## bare Mo(110) versus 4H-SiC(0001), with one OH on each top Si atom, initial uptake of MoCl5 after the inhibitor aniline (100 Pa; a full layer wherever it stays), under 10 Pa of precursor
transition-state theory on optB88-vdW//r²SCAN+rVV10 (no better than guessing on published processes) results
remark: r2SCAN+rVV10 missed its lab check on sticking probabilities; first steps on ideal surfaces, not a film's selectivity; the limits are for a further step that takes 1 s or no time; this approach missed its lab check on selectivity; uptake on hydroxylated SiC may be too high
log₁₀ of uptake rate on Mo(110) over hydroxylated SiC (lower limit, 400 °C): 5.7
upper limit of lg of the ratio of uptake rates, Mo(110) over hydroxylated SiC, at 400 °C: 7.1